BaAl2O4 (P212121, no. 19), (0 1 0) face, Ba2O2 termination above 2 Al, from the bulk band edges by hybrid DFT (HSE06) => electron affinity χ 0.20 eV